anatase TiO2(001) hydroxylated to 4.7 terminal OH groups/nm², surface Ti atom (bonded to 6 O; 1.5 Å below the adsorbate-free surface's top heavy atom) beside intact adsorbed ClF3, surface coverage 0.78 nm⁻² / PBEsol ΔSCF on r²SCAN+rVV10 geometries (remark: its lab check passed, but had no case like this; the real surface's full reconstruction is left out; partly dissociated, with a bond stretched by over 18%; its calibration, in a metal, may not carry over; less sure for a transition metal in a compound) / Ti 2p3/2 BE (vs. E_vac of the adsorbate-free surface, one-point calibration to experiment): 463.01 eV
bare TiN(100), surface Ti atom (bonded to 5 N, and to Cl of the adsorbate; 0.1 Å below the adsorbate-free surface's top heavy atom; one of 3 alike) beside reacted PCl3 (split into Cl2P (on Ti) and Cl (on Ti)), coverage 0.86 per nm² / RPBE ΔSCF on r²SCAN+rVV10 geometries (remark: its lab check passed, but had no case like this; its calibration, in a metal, may not carry over; other products may be lower) / Ti 2p3/2 core-level binding energy (CLBE, Fermi-level reference, aligned to one measured peak): 454.93 eV